{"compound": "orthorhombic WO3", "space_group": "Aem2, orthorhombic", "observed": "WO3 (P21/c): smallest direct gap 3.5 eV (direct optical gap, photoelectrochemical), density 7.16 g/cm³ (crystalline, approximate)", "method": "HSE06 hybrid DFT", "calculated minimum direct band gap [eV]": 3.32, "mass per unit volume [g/cm3]": 6.70, "formation energy with respect to competing phases [meV atom⁻¹]": 10}